{"compound": "Cs2F6MoTl", "space_group": "Fm-3m, cubic", "method": "HSE06@PBE", "net magnetic moment μ [μ_B/atom]": 0.30}
{"compound": "(11-20) hexagonal close-packed yttrium surface", "system": "slab thickness = 3.6 Å", "method": "LDA", "DOS within ~0.2 eV of EF [states/eV per atom]": 3.329}
{"compound": "InSc2N3", "space_group": "P3m1", "system": "O substituting for N (next to 4 Sc), 16.7% O", "method": "HSE06", "remark": "doubtful: the moment doesn't fit the electron count, so bands are partly filled on this k-mesh", "calculated largest gap near EF [eV]": 1.758, "calculated gap between the highest occupied and lowest unoccupied levels [eV]": 0.000, "total magnetization of the cell [Bohr magnetons]": 0.856, "highest spin moment of any atom [Bohr magnetons]": 0.293}
{"compound": "NiP2O6", "space_group": "P-31m", "system": "neutral O vacancy, 27-atom cell", "method": "PBE+U", "remark": "not the ground state", "total magnetization of the cell [Bohr magnetons]": 6, "highest spin moment of any atom [Bohr magnetons]": 1.782}